Ba2AgCd4Al3 (space group P-4m2) / MACE-MPA-0 (machine-learned potential) / volume per atom 26.7 Å³/atom
Ni2Pt7 (space group Fmmm) / PET-OMat-S (machine-learned potential) / volume per atom 14.6 Å³/atom
RbKSrCr2O8 (space group R3m), +1.5% biaxial strain in the (0001) plane / SevenNet-0 (machine-learned potential) / E(ε) − E(0) 1.325 meV/atom / average in-plane normal stress (+ tensile, − compressive) 0.848 GPa
Pt3Ni (space group P4/mmm), -0.8% uniaxial strain along [001] / MS-B86bl / volume per atom 13.9 Å³/atom
Zr4S5Te3 (space group Pm), on the lattice of Pt4S5Te3 / rev-vdW-DF2 (remark: doubtful: a control may not isolate what it is meant to, or may not be quite as described) / mean density of states in a window of roughly ±0.4 eV centred on EF 0.326 states/eV per atom
Na2Li2CaBi2 (space group R-3m) / r2SCAN+SOC / calculated minimum vertical band gap 0.400 eV
MnGa2Al6 (space group P-62m) / HSE / volume per atom 15.5 Å³/atom
Pb6SiO8 (space group F-43m) / GGA-PBEsol / conduction-band effective mass 0.43 m₀